1. ZnSeO4 (Cmcm), electrons: r²SCAN + spin-orbit coupling peak relaxation-time-normalized power factor at room temperature 2.6 ×10¹⁰ W/(m K² s), peak relaxation-time-normalized power factor at 600 K 7.3 ×10¹⁰ W/(m K² s), peak relaxation-time-normalized power factor at 900 K 13 ×10¹⁰ W/(m K² s)